DFT results

PBE+U gives GdAg3Si2 (Imma) a maximum atom-resolved spin moment of 6.980 μB.
HSE predicts that SrMg2NiF8 (P2/m) (spins parallel) has a calculated band gap of 6.4 eV.
PET-MAD-S 1.6 (machine-learned potential) predicts that AsLaPt2 (I-42d, #122) has an average volume per atom of 24 Å^3/atom.
TM gives Bi2Li2Th (P-3m1, #164) (2 GPa) an average volume per atom of 26 Å^3/atom.
GGA-PBEsol predicts that Ag2SbScSe4 (Ama2) has a calculated band gap of 0.2 eV.
GGA-PBEsol gives Ag2BaHfSe4 (I222, #23) an isotropic aggregate VS of 1.174 km s⁻¹ and a Debye temperature derived from elastic moduli of 131.8 K.
HSE06+BSE predicts that Br3CF3Ge (C2/m, #12) (2 GPa) has a binding energy Eb of the lowest-energy direct exciton of 1.583 eV, an EX (lowest bright state) of 3.471 eV and a BSE refractive index at 589 nm of 1.873.
GGA-PBEsol predicts that Bi2LaLi2Na (P-3m1, #164) has a B0 of 38 GPa.
GGA-PBEsol predicts that CuAu-ordered In0.5Ga0.5P has an elastic stiffness constant C33 of 113.2 GPa, an elastic stiffness constant C44 of 52.45 GPa, a νH of 0.270, a Vickers hardness HV from an empirical formula of 6.114 GPa, a polycrystalline longitudinal sound velocity of 5.333 km s⁻¹ and an isotropic aggregate VS of 2.992 km s⁻¹.
GGA-PBEsol predicts that Li3CuF6 (R3) has an average volume per atom of 10 Å^3/atom.
r²SCAN+D3(BJ) gives Br3ClV (Pmn2_1, #31) (remark: doubtful: the run may have ended in a false, metastable or unconverged electronic or spin state) an average DOS within approximately ±0.2 eV of the Fermi level of 0.924 states/eV per atom and a maximum atom-resolved spin moment of 1.124 μB.
HSE predicts that CoNi6Si7 (P4/mmm, #123) (-1% equibiaxial strain in (100)) has an average DOS within approximately ±0.4 eV of the Fermi level of 0.216 states/eV per atom, a strain energy per atom of 0.493 meV/atom and an avg. in-plane stress (+ = tension) of -0.168 GPa.